DFT results

Q: What does r2SCAN+rVV10 give for tetragonal ZnGeAs₂(110)/tetragonal CuGaSe₂(110)?
A: The work of separation is 1.38 J/m², the shortest distance across is 2.33 Å and the interface dipole is -0.01 eV.

Q: What does r2SCAN+rVV10 give for trigonal Mg₄Ta₂O₉(0001)/rhombohedral Fe₂O₃(0001)?
A: The work of separation is 3.12 J/m², the shortest distance across is 2.08 Å and the interface dipole is -1.48 eV.

Q: What does r2SCAN meta-GGA give for largely disordered NiPb on amorphous ZrO2 (remark: a learned potential made the glass)?
A: The work function of the parted electrode is 3.974 eV and the unrelaxed work of separation is 0.510 J/m².

Task: estimate the r2SCAN+rVV10 result for P42/nmc ZrO2(100) on Pmc21 AlGaN2(100) [wurtzite (11-20)].
Answer: work of separation 2.02 J/m², shortest distance across 1.78 Å and interface dipole -1.72 eV

Q: What does r2SCAN+rVV10 with HSE06 band edges give for Fm-3m MgO(100) on Pm-3m SrTiO3(100)?
A: The valence offset (film less substrate) is -0.34 eV and the conduction offset (film less substrate) is 3.02 eV.
As measured, the interface of MgO with SrTiO3 has a valence band offset of 0 eV (in size).

Q: What does a dielectric-dependent hybrid+SOC give for La0.5Y0.5ScO3/Ba0.5Sr0.5Zr0.5Ge0.5O3 on La0.5Y0.5ScO3(001)?
A: The hole barrier from the first layer into the second is 0.354 eV, the calculated first layer's gap is 6.313 eV and the calculated second layer's gap is 6.352 eV.

Task: estimate the r2SCAN meta-GGA result for Sc3CoC4 on 3C-SiC(001).
Answer: interface energy 1.55 J/m²

Task: estimate the r2SCAN+rVV10 result for a Bi(0001) coating on fluorite-type CoSi₂(111).
Answer: work of separation 0.98 J/m², work of adhesion (at most twice the metal's surface energy) 0.62 J/m², contact angle 0 degrees and spacing 2.32 Å

Q: What does r2SCAN+rVV10 give for P-3m1 Pr2O3(0001) on R-3m Bi2Te3(0001)?
A: The work of separation is 0.30 J/m², the shortest distance across is 3.23 Å and the interface dipole is -0.02 eV.

Q: What does r2SCAN+rVV10 give for Ga(010) on N-ended TaN(0001) (tungsten carbide structure)?
A: The work of separation is 2.85 J/m², the contact angle is 0 degrees and the spacing is 1.48 Å.

Q: What does r2SCAN+rVV10 give for cubic SrF₂(110)/fcc Al(110) (remark: this method missed its lab check)?
A: The static permittivity of the film along the normal is 6.42.

Task: estimate the HSE06 hybrid DFT result for C_Si at the TiSi(010)/Si(110) interface (at a coverage of 1.59 × 10¹⁴ atoms cm⁻²) (remark: another sort of site lies lower; an idealized interface; the same calculation in r2SCAN failed its lab check).
Answer: shift of the electron barrier (doped less clean) 0.05 eV

Task: estimate the r2SCAN with HSE06 band edges result for the Ge(110)–V₃Sb interface (remark: this method failed its lab check).
Answer: electron barrier 0.62 eV and hole barrier 0.03 eV

Task: estimate the HSE06 with r2SCAN's spin-orbit shift result for the In2Se3-tet/MoSi₂N₄ vdW heterojunction.
Answer: calculated lower sheet's gap 2.396 eV and calculated upper sheet's gap 1.504 eV

Task: estimate the r2SCAN+rVV10 result for Nb(110) on MgTiO3(0001) (ilmenite structure) (remark: this method failed a lab check: a work of adhesion's change between two substrates).
Answer: work of separation 1.78 J/m², work of adhesion (at most twice the metal's surface energy) 1.78 J/m² and contact angle 106 degrees

Q: What does r2SCAN+rVV10 give for orthorhombic BaCeO₃(010)/defect chalcopyrite ZnAl₂Te₄(100)?
A: The work of separation is 0.25 J/m², the shortest distance across is 3.03 Å and the interface dipole is -0.31 eV.